Calculated properties

Within TASK, substitutional In on the Sb site (In_Sb) (next to 1 Au, 2 Pd and 1 Sb) in Pd3AuSb8 (R-3, rhombohedral) (1/16 substitution) is found to have a density of states within about 0.4 eV of the Fermi energy of 0.314 states/eV per atom.
Ca2ZrO4 (Pbam) was studied in SCAN+rVV10, where its hole eff. mass (directional harmonic avg.) equals 1.732 m_0.
Within GGA-PBEsol, a neutral In self-interstitial (In_i) in Sc6In2N (Fm-3m, cubic) (supercell of 36 atoms) is found to have a density of states within about 0.4 eV of the Fermi energy of 0.879 states/eV per atom.
Within r²SCAN, CuCoS2 (P21/m) is found to have a formation enthalpy of -0.41 eV/atom.
Within r²SCAN, a neutral H vacancy (6-fold site) in Rb5H3Cl2 (C2/m) (30-atom cell) is found to have a net spin magnetization integrated over the cell of 1 μB and a maximum local spin moment of 0.018 μB.
Within BEEF-vdW, In3AsSSe2(1 0 0) (Pmn2_1, orthorhombic) (8.2 Å thick) is found to have an E_vac − E_VBM of 5.77 eV.
Ba4Te2PS7 (Cm, monoclinic) (middle pair) was studied in PBEsol+D3(BJ) (remark: doubtful: it includes the strain energy of another functional's geometry), where its defect pairing energy (negative when pairing is favourable) equals -0.727 eV.
Within HISS, a (10-11) surface slab of yttrium disilicide (thickness ~8 Å, Ga replacing the outermost Si atoms) is found to have a calculated E_gap of 0.00 eV.
As measured, undoped Ga0.25Al0.75As (alloy, F-43m) has a band gap of 2.0 eV (300 K, indirect, Schottky barrier photoresponse). Within r²SCAN+rVV10, substitutional Pb on the Al site (Pb_Al) (site 2 of 3) in GaAl3As4 (P3m1, trigonal) (1/12 substitution) is found to have a calculated max. energy gap near EF of 0.378 eV and a calculated energy gap between occupied and unoccupied states of 0.000 eV.
A neutral S monovacancy (V_S) (next to 3 Mg and 3 Sr) in Sr2MgS3 (P-3m1, trigonal) (pure-element reservoirs, 24-atom supercell) was studied in r²SCAN, where its ΔEf equals 5.09 eV.
Within HSE12, InAl2P2Sb(11-20) (P3m1, trigonal) (6.1 Å thick) (remark: doubtful: this k-mesh is coarse for a metal) is found to have an E_vac − E_CBM of 4.58 eV.
Within HSE, neutral antisite Zn on the Hf sublattice (Zn_Hf) (18-fold site) in Hf3Cu2Zn9 (C2/m, monoclinic) (supercell of 28 atoms) is found to have a density of states within about 0.4 eV of the Fermi energy of 0.346 states/eV per atom.
Within r²SCAN, a neutral O monovacancy (V_O) (site 3 of 3) in BaCrSeO6 (C2, monoclinic) (supercell of 27 atoms) is found to have a mean outward relaxation of the nearest neighbours around the defect of 0.291 Å and a max. displacement of host atoms of 0.938 Å.
Ba6ZnHg2In3 (Immm) was studied in GGA-PBEsol, where its density of states within about 0.4 eV of the Fermi energy equals 0.716 states/eV per atom, its Voigt–Reuss–Hill shear modulus equals 16.20 GPa, its isotropic Young's modulus in the Voigt–Reuss–Hill (VRH) scheme equals 40.41 GPa, its highest Gamma-point phonon wavenumber of the calculated cell equals 95.78 cm^-1, its ΔE_mix vs. Fm-3m Ba2ZnIn and Fm-3m Ba2HgIn equals 0.069 meV atom⁻¹ and its Poisson's ratio νH in the Hill approximation equals 0.247.
Within MS1, magnesium cyanamide(1 1 0) (I-42d, tetragonal) (9.5 Å thick) (remark: doubtful: the cells may differ in a second way, such as a distortion that only some of them made, so their differences needn't come from the stated change) is found to have an E_vac − E_VBM of 6.34 eV.
A neutral O monovacancy (V_O) in RbLaMo2O8 (P4/nnc, tetragonal) (supercell of 24 atoms) was studied in AM05, where its calculated max. energy gap near EF equals 2.579 eV and its calculated energy gap between occupied and unoccupied states equals 1.157 eV.
Neutral antisite Y on the La sublattice (Y_La) in LaY3As4 (Cmmm, orthorhombic) (pure-element reservoirs, 32-atom supercell) was studied in GGA-PBEsol, where its ΔEf equals -0.16 eV.
Sc6Ge2PTe3(0 1 0) (C2/m, monoclinic) (17.7 Å thick) was studied in LDA, where its calculated E_gap equals 0.00 eV.
Within rVV10, Ta4Se5S3 (Cm, monoclinic) is found to have an incompressibility of 42 GPa.
Within r²SCAN, a neutral Se interstitial in K2SnZrSe4 (P2/m) (32-atom cell) is found to have a max. displacement of host atoms of 1.215 Å.
Within r²SCAN, the (11-20) surface of W2Al (P-3m1) (13.3 Å film) is found to have a ⟨dNN⟩ of 2.636 Å, a distance between the top and bottom atomic planes of the slab of 11.30 Å and a shortest interatomic distance of 2.562 Å.
Within PBEsol+DMFT, BaMoFeP2(1 0 0) (I-4m2, tetragonal) (3.9 Å thick) is found to have a long-time d-shell moment in the paramagnet (maximum over sites) of 1.990 μB and a maximum equal-time d-shell moment of 2.344 μB.
Within HSE, In4AlP2Sb3(0 1 0) (Cm, monoclinic) (8.7 Å thick) is found to have a surface energy per unit area of 0.46 J/m².
Within rVV10, a neutral Nb vacancy (13-fold site) in Nb2Te (P4/nmm) (24-atom cell) is found to have a density of states within about 0.4 eV of the Fermi energy of 0.685 states/eV per atom.
A neutral Zr vacancy in Hf3ZrC4 (P4/mmm) (32-atom cell) was studied in GGA-PBEsol, where its density of states within about 0.4 eV of the Fermi energy equals 0.244 states/eV per atom.
Ta substituting for Al in ScAlO3 perovskite (Pnma) (1 in 8) was studied in GGA-PBEsol, where its net spin magnetization integrated over the cell equals 2 μB.
Within r²SCAN, a neutral As monovacancy (V_As) in YNbAsO (P4/nmm, tetragonal) (pure-element reservoirs, 32-atom supercell) is found to have a ΔEf of 3.13 eV.
Within GGA-PBEsol, Sc3FeGa3Sn2(10-10) (P-62m, hexagonal) (6.0 Å thick) is found to have a surface energy per unit area of 1.05 J/m².
Within HSE, neutral antisite Pd on the Pt sublattice (Pd_Pt) in BaPt4Pd8 (C2/m, monoclinic) (pure-element reservoirs, 26-atom supercell) (remark: doubtful: it includes the strain energy of another functional's geometry) is found to have a ΔEf of 0.22 eV.
A 2D slab of Ga6Te5Se (Cm, monoclinic) (2-layer stack) was studied in r²SCAN+D3(BJ), where its cleavage energy Ecl equals 0.28 J/m².
A neutral Sr monovacancy (V_Sr) (14-fold site) in Sr5Al6 (P-6m2, hexagonal) (supercell of 33 atoms) was studied in r²SCAN, where its mean outward relaxation of the nearest neighbours around the defect equals -0.100 Å and its max. displacement of host atoms equals 0.592 Å.
A neutral N interstitial (N_i) in Ni4CuIn (F-43m, cubic) (pure-element reservoirs, 24-atom supercell) was studied in BLYP (remark: not the ground state; doubtful: it includes the strain energy of another functional's geometry), where its ΔEf equals 1.59 eV.